Simulation summary

PBEsol run on HfZrNbN3 (P3m1) finished: E_f = -1.73 eV atom⁻¹
MACE-MPA-0 (machine-learned potential) run on Zr6MnTe2 (P-62m) finished: E_f = -0.52 eV atom⁻¹
PBE run on icosahedral boron arsenide (B6As) finished: E_f = -0.17 eV atom⁻¹
PET-MAD-S 1.6 (machine-learned potential) run on Y2TlAs3 (P-6m2) finished: E_f = -0.94 eV atom⁻¹
PET-OMat-S (machine-learned potential) run on ZrGeSn2S4Se4 (P3m1) (remark: doubtful: it includes the strain energy of another functional's geometry) finished: E_f = -0.56 eV atom⁻¹
PW91 run on RbTlPtI6 (F-43m) finished: E_f = -0.73 eV atom⁻¹
r²SCAN run on Li3Cu3PAs (P3m1) (remark: doubtful: it includes the strain energy of another functional's geometry) finished: E_f = -0.41 eV atom⁻¹
PBEsol run on SrSc2PbO6 (P4/mmm) finished: E_f = -2.44 eV atom⁻¹
PBE+D3(BJ) run on In2NI (R3m) finished: E_f = 0.05 eV atom⁻¹
PBE+D3(BJ) run on InBiO2 (P6_3/mmc) (remark: doubtful: it includes the strain energy of another functional's geometry) finished: E_f = -0.90 eV atom⁻¹
PET-OMat-S (machine-learned potential) run on HfWCrC3 (P3m1) finished: E_f = -0.22 eV atom⁻¹
PBE run on TaWTe4, isolated sheet finished: E_f = -0.18 eV atom⁻¹
PBE run on CuAsF4 (R-3m) finished: E_f = -1.44 eV atom⁻¹
PBEsol run on Hf2Nb3CN4 (Immm) finished: E_f = -1.34 eV atom⁻¹
PET-OMat-S (machine-learned potential) run on MnFe2Pd2Ni7 (P4mm) finished: E_f = -0.09 eV atom⁻¹
MS2 run on Ge2Ga2Te5 (P-3m1) (remark: doubtful: it includes the strain energy of another functional's geometry) finished: E_f = -0.13 eV atom⁻¹
PBE run on ordered AlAs0.5P0.5 (P-4m2) finished: E_f = -0.55 eV atom⁻¹
WC run on LaRu3Si2 (P6/mmm) (remark: doubtful: it includes the strain energy of another functional's geometry) finished: E_f = -0.62 eV atom⁻¹
PBE run on Mn3Pt12Al (P-6m2) finished: E_f = -0.39 eV atom⁻¹
LDA run on Li2PbPAs (P4mm) finished: E_f = -0.11 eV atom⁻¹
SevenNet-0+D3(BJ) (machine-learned potential) run on ScCu2InO4 (C2/m) finished: E_f = -1.79 eV atom⁻¹
MACE-MPA-0 (machine-learned potential) run on Ba2OsGaO6 (Fm-3m) (remark: not the ground state) finished: E_f = -2.10 eV atom⁻¹
PBE run on ZrC (P63/mmc), started as NiAs type finished: E_f = -0.38 eV atom⁻¹ [observed: ZrC (cubic, NaCl-type, Fm-3m): formation enthalpy = -202.1 kJ/mol]
r²SCAN run on Ta2NbPN2 (Pm) (remark: doubtful: it includes the strain energy of another functional's geometry) finished: E_f = -0.98 eV atom⁻¹
WC run on La2PbGeO6 (P4/mmm) finished: E_f = -1.93 eV atom⁻¹
r²SCAN run on Cu2CoSiS4 (I-42m) (remark: not the ground state; doubtful: it includes the strain energy of another functional's geometry) finished: E_f = -0.58 eV atom⁻¹
PBEsol run on BaHg2Si2Se7 (Pc) finished: E_f = -0.58 eV atom⁻¹
PW91 run on Sn2GeSi3N8 (Pm) (remark: doubtful: it includes the strain energy of another functional's geometry) finished: E_f = -0.28 eV atom⁻¹
PBE run on BaCaMn2O6 (Fm-3m) (remark: not the ground state) finished: E_f = -2.15 eV atom⁻¹
PET-OMat-S (machine-learned potential) run on SnPb3Te4 (R3m) finished: E_f = -0.38 eV atom⁻¹
SevenNet-0 (machine-learned potential) run on Ni4In7Sb (R3m) finished: E_f = -0.17 eV atom⁻¹
PBE run on ordered Sn0.25Si0.25Ge0.5 (R3m) finished: E_f = 0.09 eV atom⁻¹